First-principles data

Ba3BiRuIrO9 [Cc], (110) surface, ending in half a plane of Ba2Bi2 over O, 2 O and 2 O, from the bulk band edges; HSE06; VBM depth below vacuum 3.6 eV
rubidium trisulfide (110) surface [Cmc2₁], outermost layer Rb, subsurface S and S, from the bulk band edges; r2SCAN+rVV10; VBM depth below vacuum 3.8 eV